Calculated properties

monoclinic hafnium dioxide, Ca-on-Hf substitution paired with a vacant O site (CaHf–VO), O site with 3 Hf ligands, mean bond length 2.08 Å, net spin moment 1 μB when the charge is +1 and 0 μB when it is 0
functional: HISS
remark: one charge is never the lowest (negative U); the host also self-traps holes; such values missed their lab check
vertical absorption energy for exciting a valence band electron to the defect at charge +1: 2.64 eV

amorphous SiO2 with 4.1 Si-CH3 per nm², surface O atom (bonded to Si; 4.1 Å below the adsorbate-free surface's top heavy atom) beside intact adsorbed OH, coverage 0.69 per nm²
functional: r2SCAN on r2SCAN+rVV10 geometries
remark: one small patch, and a learned potential made the glass; at best metastable, as a reacted form is lower; a bond of the surface opens; less sure, as electrons probably drifted into a level that the hole pulls down
Bader atomic charge q(O) in the core-hole final state, hole charge counted: -0.69 e
spin magnetic moment localised on the oxygen site with the core-level vacancy present: 0.16 μB